Formula, System, Theory, Remark, Result
reaction Al(Me-amd)(CH3)2* → Al(CH3)2* + Me-amd* on Al-terminated RuAl(100), "Me-amd: N,N'-dimethylacetamidinate", optB88-vdW//rev-vdW-DF2, this method puts whole depositions too far uphill, reaction energy (each species adsorbed separately) 0.23 eV
the aqueous equilibrium [Ti(OH)4(H2O)2] + C2H4O3 ⇌ [Ti(C2H3O3)(OH)3(H2O)] + 2 H2O, "ligand, in any protonation state: glycolate", LC-ωPBE-D3(BJ)/SMD//B3LYP-D4 with no outer waters, "not checked against measurements, and ωB97M-V/SMD's mean absolute error on binding constants is 8.1 log units", log10 of the equilibrium constant at 25 °C 8.8
gaseous (tert-butylimido)tris(ethylmethylamido)tantalum (Ta(NtBu)(NEtMe)3), "N atom (bonded to C and Ta), one molecule in free space", PBEsol ΔSCF on r²SCAN+rVV10 geometries, "its lab check passed, but lacked some of these elements", "core-level N 1s binding energy (from the vacuum level, calibrated to one measured line) 401.77 eV; core-level N 1s binding-energy shift (relative to N bonded to 3 H in gaseous NH3) -3.75 eV"
amorphous In-Ga-Zn-O (In:Ga:Zn = 1:2:1), "O atom (bonded to 2 Ga and 1 Zn; 2.94 Å from the defect) at an O vacancy (charge 0; the missing O was bonded to 3 Ga; nearest metals Ga at 1.5 Å, Ga at 1.7 Å, Ga at 2.6 Å, Ga at 3.4 Å and Zn at 3.4 Å)", HSE06 on r²SCAN geometries, such values missed their lab check; a learned potential made the glass, quadrupole coupling C_Q of ¹⁷O 5.92 MHz